Calculated properties

With r²SCAN, we obtain for PtBe (P2_13) a shear modulus μ of 75 GPa and a Young's modulus E of 201 GPa.
With r²SCAN, we obtain for Cs2ZnHf5N8 (P2/m) a shear modulus μ of 79 GPa and a Young's modulus E of 203 GPa.
With r2SCAN+rVV10, we obtain for DyICl2 (C2/m) a shear modulus μ of 6 GPa and a Young's modulus E of 16 GPa.
Calculations on Ca3Y2Si3O12 (I4_1/acd) with r²SCAN yield a shear modulus μ of 63 GPa and a Young's modulus E of 166 GPa.
With r2SCAN+U+rVV10, we obtain for K2WMo2O10 (P2_12_12_1) a shear modulus μ of 28 GPa and a Young's modulus E of 67 GPa.
With r²SCAN, we obtain for Ag2ZnSiS4 (Pc) a shear modulus μ of 20 GPa and a Young's modulus E of 56 GPa.
With GGA-PBEsol, we obtain for Cr4C3 (C2/m) a shear modulus μ of 135 GPa and a Young's modulus E of 339 GPa.
Calculations on Zr9Si7O32 (I-42m) with r²SCAN yield a shear modulus μ of 86 GPa and a Young's modulus E of 229 GPa.
With r²SCAN, we obtain for Ag2GaBO4 (I-4) a shear modulus μ of 34 GPa and a Young's modulus E of 94 GPa.
With r²SCAN, we obtain for CaPtSn2 (Immm) a shear modulus μ of 21 GPa and a Young's modulus E of 57 GPa.
With r²SCAN, we obtain for CsYAu4 (P6/mmm) a shear modulus μ of 13 GPa and a Young's modulus E of 36 GPa.
Calculations on Lu6PtGe2Si7 (Pm) with r²SCAN yield a shear modulus μ of 62 GPa and a Young's modulus E of 151 GPa.
Calculations on Li4CuGa2SbS8 (P-42m) with r2SCAN+rVV10 yield a shear modulus μ of 22 GPa and a Young's modulus E of 58 GPa.
Calculations on LuCoB4 (Pbam) with r²SCAN yield a shear modulus μ of 184 GPa and a Young's modulus E of 435 GPa.
With r²SCAN, we obtain for ScSeS (P2_1/c) a shear modulus μ of 41 GPa and a Young's modulus E of 104 GPa.
With r²SCAN, we obtain for MgSi2B12 (Pbam) a shear modulus μ of 144 GPa and a Young's modulus E of 338 GPa.
With r²SCAN, we obtain for Co3Ge2 (R-3m) a shear modulus μ of 84 GPa and a Young's modulus E of 213 GPa.
Calculations on Li4NH (I41/a) with r²SCAN yield a shear modulus μ of 18 GPa and a Young's modulus E of 48 GPa.
Calculations on NiPd2Te2 (C2) with r²SCAN yield a shear modulus μ of 34 GPa and a Young's modulus E of 90 GPa.
With r2SCAN+rVV10, we obtain for Bi2NiO4 (P4/ncc) a shear modulus μ of 36 GPa and a Young's modulus E of 93 GPa.
With r²SCAN, we obtain for KBaMnUO6 (P4/nmm) a shear modulus μ of 62 GPa and a Young's modulus E of 157 GPa.
With r2SCAN+rVV10, we obtain for CuInAsO3I (P-1) a shear modulus μ of 13 GPa and a Young's modulus E of 34 GPa.
Calculations on YHf2WRe5 (Cmcm) with r²SCAN yield a shear modulus μ of 74 GPa and a Young's modulus E of 200 GPa.
With r²SCAN, we obtain for TiV47Ga15BC16 (P1) a shear modulus μ of 96 GPa and a Young's modulus E of 248 GPa.
Calculations on Tl2OsO5 (P6_3/m) with GGA-PBEsol yield a shear modulus μ of 11 GPa and a Young's modulus E of 28 GPa.
With r2SCAN+rVV10, we obtain for Mg(BF4)2 (P-3m1) a shear modulus μ of 27 GPa and a Young's modulus E of 64 GPa.
Calculations on SnMo2F8 (P-1) with r²SCAN yield a shear modulus μ of 13 GPa and a Young's modulus E of 30 GPa.
With r²SCAN, we obtain for CsScW2O8 (P-3m1) a shear modulus μ of 19 GPa and a Young's modulus E of 48 GPa.
With r²SCAN, we obtain for Sc4SiTe3 (P2/c) a shear modulus μ of 41 GPa and a Young's modulus E of 101 GPa.
With GGA-PBEsol, we obtain for NaCu4Cd7 (P4/mbm) a shear modulus μ of 19 GPa and a Young's modulus E of 52 GPa.
Calculations on ZrSbPS2 (R3m) with r2SCAN+rVV10 yield a shear modulus μ of 24 GPa and a Young's modulus E of 56 GPa.
Calculations on Ta2NbO3 (P4/mmm) with r²SCAN yield a shear modulus μ of 172 GPa and a Young's modulus E of 427 GPa.